| Crystal | Case | Method | Remark | Result |
|---|---|---|---|---|
| single H2 molecule in an interstitial position in amorphous 5:1 Ga-Zn oxide | mean over sites beside voids, Fermi level at the conduction band minimum, against H2 gas | DD-PBE0 | a learned potential made the glass; not checked against measurements | defect formation energy ΔE_f (charge state 0, H2 not dissociated) 0.27 eV |
| oxygen vacancy near the Al2O3/Si(001) interface | 4.3 Å into the amorphous Al2O3 from interface 1, the upper (001) face of Si against Al2O3, at a site bonded to 3 Al, Fermi level at the VBM of Si, against O2 molecules | r²SCAN | one site in one model; includes a wider rearrangement of the stack; an unsure charge correction; not checked against measurements | formation energy (q = +1) 5.92 eV |
| COH adsorbed on Si/Ti-terminated Ti5Si3(0001) | - | RPBE//rev-vdW-DF2 | the same calculation in rev-vdW-DF2 missed its lab check; the program warned about an electronic state | reaction energy to form it from the gases CH4, H2O and H2 1.66 eV |
| IrCl(CO)2 adsorbed on Al/Ir-terminated IrAl(110) | - | optB88-vdW//rev-vdW-DF2 | the same calculation in rev-vdW-DF2 missed its lab check | E_form (ref. Ir(s), CH4(g), H2O(g), HCl(g), H2(g)) 1.74 eV |
| CCHNHC adsorbed on Ni(111) | - | rev-vdW-DF2 | this method missed its lab check | reaction energy to form it from the gases CH4, NH3 and H2 4.07 eV |
| CCO adsorbed on Mo(110) precovered with 10.7 O per nm² | 1.12 nm² cell | optB88-vdW//rev-vdW-DF2 | the same calculation in rev-vdW-DF2 missed its lab check on clean surfaces; the layer has a lower arrangement that the search missed | reaction energy to form it from the gases CH4, H2O and H2 2.16 eV; adsorption energy difference from the bare surface (positive if weaker) 0.21 eV |
| N on O's site in amorphous In-Ga-Zn oxide (In:Ga:Zn = 4:2:3) | at an O site originally bonded to Ga at 1.85 Å, Zn at 1.87 Å, In at 2.14 Å, Fermi level at the conduction band minimum, against ½N2 and ½O2 | HISS | a learned potential made the glass; not checked against measurements, and a related check on crystals missed; a single hole may be bound too weakly; one site in one model | defect formation energy, q = 0 4.66 eV |
| Ru(CH2C(CH)CH2)(cymene) adsorbed on Ru(0001) | cymene: p-cymene | r²SCAN+rVV10//rev-vdW-DF2 | the same calculation in rev-vdW-DF2 missed its lab check | formation energy E_f with respect to solid ruthenium and gaseous CH4 and H2 11.52 eV |
| NH on Ru/Si-terminated RuSi(110) (CsCl prototype) | - | RPBE//rev-vdW-DF2 | the same calculation in rev-vdW-DF2 missed its lab check | formation energy relative to NH3(g) and H2(g) 0.49 eV |
| single O2 molecule in an interstitial position in amorphous 1:1 In-Ga oxide | at a site beside a void where it rests at charge 0 as a triplet O2 molecule, with O bonded to no metal, and O bonded to no metal, Fermi level at the conduction band minimum, against O2 gas | r²SCAN | a learned potential made the glass; not checked against measurements, and a related check on crystals missed; without dispersion; one site in one model | defect formation energy, q = 0 0.75 eV; defect formation energy, q = -1 0.25 eV; defect formation energy, q = -2 -0.19 eV |
| interstitial H2 in an amorphous In–Ga–Zn oxide with atomic ratio In:Ga:Zn = 3:1:1 | mean over sites beside voids, Fermi level at the conduction band minimum, against H2 gas | DD-PBE0 | a learned potential made the glass; not checked against measurements | defect formation energy ΔE_f (charge state 0, H2 not dissociated) 0.20 eV |
| SiBrCl adsorbed on Si-terminated C54-TiSi2(111) | - | optB88-vdW//rev-vdW-DF2 | the same calculation in rev-vdW-DF2 missed its lab check; some starts fell apart, so it may be short-lived | formation energy w.r.t. HCl(g) + SiH4(g) + HBr(g) + H2(g) -2.21 eV |
| N on O's site in amorphous In-Ga-Zn oxide (In:Ga:Zn = 1:4:1) | at an O site originally bonded to Ga at 1.87 Å, Ga at 2.10 Å, In at 2.18 Å, Fermi level at the conduction band minimum, against ½N2 and ½O2 | HSE | a learned potential made the glass; not checked against measurements, and a related check on crystals missed; one site in one model | defect formation energy, q = +1 5.83 eV; defect formation energy, q = -1 3.94 eV |
| surface-bound AlI2 on aluminum-terminated Al3Ti(110) | - | r²SCAN+rVV10//rev-vdW-DF2 | the same calculation in rev-vdW-DF2 missed its lab check | formation energy E_f with respect to solid aluminum and gaseous HI and H2 -3.72 eV |
| substitutional fluorine impurity (F_O) in amorphous In-Ga-Zn-O of composition In:Ga:Zn = 2:1:3 | at an O site originally bonded to In at 2.05 Å, Zn at 2.16 Å, In at 2.28 Å, In at 2.29 Å, Fermi level at the conduction band minimum, against ½F2 and ½O2 | HSE | a learned potential made the glass; not checked against measurements; one site in one model | defect formation energy, q = +1 -1.39 eV |
| interstitial H in amorphous In-Zn oxide (In:Zn = 2:1) | mean over sites, Fermi level at the conduction band minimum, against ½H2 | HISS | a learned potential made the glass; not checked against measurements | defect formation energy, q = +1 -0.96 eV |
| CH on Cu(111) | - | RPBE//rev-vdW-DF2 | the same calculation in rev-vdW-DF2 missed its lab check | formation energy relative to CH4(g) and H2(g) 2.80 eV |
| interstitial O in non-crystalline In-Zn oxide of metal ratio In:Zn = 1:3 | at a site where it rests at charge 0 as a peroxide ion, with O bonded to Zn at 1.99 Å, In at 2.20 Å, In at 2.52 Å, and O bonded to Zn at 1.95 Å, In at 2.14 Å, Fermi level at the conduction band minimum, against ½O2 | r²SCAN | a learned potential made the glass; not checked against measurements, and a related check on crystals missed; one site in one model | defect formation energy, q = 0 0.73 eV; defect formation energy, q = -2 0.15 eV |
| interstitially incorporated O2 molecule in underdense amorphous InGaZnO4 (density 4.75 g cm⁻³) | at a site beside a void where it rests at charge 0 as a triplet O2 molecule, with O bonded to no metal, and O bonded to no metal, Fermi level at the conduction band minimum, against O2 gas | r²SCAN | a learned potential made the glass; not checked against measurements, and a related check on crystals missed; without dispersion; one site in one model; in a larger cell the conduction band may take its electrons | defect formation energy, q = -2 -0.44 eV |
| MoH adspecies on the Si termination of tetragonal MoSi2(112) | - | optB88-vdW//rev-vdW-DF2 | the same calculation in rev-vdW-DF2 missed its lab check | E_form (ref. Mo(s), H2(g)) 0.32 eV |
| CH2NH2/NiAl(110) with mixed Al/Ni termination | - | RPBE//rev-vdW-DF2 | the same calculation in rev-vdW-DF2 missed its lab check | reaction energy to form it from the gases CH4, NH3 and H2 1.70 eV |
| Ta(N(CH3)2)3(NH3) adsorbed on N-terminated ε-TaN(10-11) | - | r²SCAN+rVV10//rev-vdW-DF2 | the same calculation in rev-vdW-DF2 missed its lab check | ΔE_form (ref. Ta(s), CH4(g), NH3(g), H2(g)) 1.27 eV |
| AlH3Br on W(110) | - | optB88-vdW//rev-vdW-DF2 | the same calculation in rev-vdW-DF2 missed its lab check | formation energy E_f with respect to solid aluminum and gaseous HBr and H2 -4.16 eV |
| AlH adsorbed on Al-terminated RuAl(100) | - | RPBE//rev-vdW-DF2 | the same calculation in rev-vdW-DF2 missed its lab check | E_form (ref. Al(s), H2(g)) 0.31 eV |
| interstitial N2 in an amorphous In–Ga–Zn oxide with atomic ratio In:Ga:Zn = 5:1:6 | at a site beside a void where it rests at charge 0 as an N2 molecule, with N bonded to no metal, and N bonded to In at 2.57 Å, Fermi level at the conduction band minimum, against N2 gas | DD-PBE0 | a learned potential made the glass; not checked against measurements; without dispersion; one site in one model | defect formation energy, q = 0 1.48 eV |
| atomic hydrogen adsorbed on iridium (111) with CH2CHCH2 preadsorbed at 1.9 per nm² | 1.03 nm² cell | rev-vdW-DF2 | this method missed its lab check on clean surfaces | formation energy with H2(g) as the reference state -0.44 eV; adsorption energy difference from the bare surface (positive if weaker) 0.06 eV |
| SiN adsorbed on Al-terminated Al3Ta(110) | - | rev-vdW-DF2 | this method missed its lab check | reaction energy to form it from the gases NH3, SiH4 and H2 -0.53 eV |
| an interstitial O2 molecule in amorphous In-Ga-Zn oxide (In:Ga:Zn = 1:3:2) | at a site beside a void where it rests at charge 0 as a triplet O2 molecule, with O bonded to no metal, and O bonded to no metal, Fermi level at the conduction band minimum, against O2 gas | DD-PBE0 | a learned potential made the glass; not checked against measurements, and a related check on crystals missed; without dispersion; one site in one model | defect formation energy, q = 0 0.81 eV; defect formation energy, q = -1 0.06 eV; defect formation energy, q = -2 -0.85 eV |
| substitutional chlorine impurity (Cl_O) in an amorphous oxide of Ga and Zn in the atomic ratio 1:1 | at an O site originally bonded to Ga at 1.79 Å, Zn at 1.90 Å, Zn at 1.95 Å, Fermi level at the conduction band minimum, against ½Cl2 and ½O2 | HISS | a learned potential made the glass; not checked against measurements; one site in one model; the ion has left its site, so it's more like an interstitial near a neutral vacancy | defect formation energy, q = -1 1.57 eV |
| adsorbed O atom on Al3Sc(111) with mixed Al–Sc termination | - | RPBE//rev-vdW-DF2 | the same calculation in rev-vdW-DF2 missed its lab check | formation energy relative to H2O(g) and H2(g) -1.74 eV |
| SiClOCH3 adsorbed on Si-terminated TaSi2(10-12) | - | r²SCAN+rVV10//rev-vdW-DF2 | the same calculation in rev-vdW-DF2 missed its lab check | formation energy relative to CH4(g), H2O(g), SiH4(g), HCl(g) and H2(g) -1.26 eV |
| atomic H coadsorbed with a pre-existing CO adlayer (3.6 nm⁻²) on Si-terminated CoSi2(111) | 1.12 nm² cell | optB88-vdW//rev-vdW-DF2 | the same calculation in rev-vdW-DF2 missed its lab check on clean surfaces | formation energy with H2(g) as the reference state -0.19 eV; adsorption energy difference from the bare surface (positive if weaker) 0.12 eV |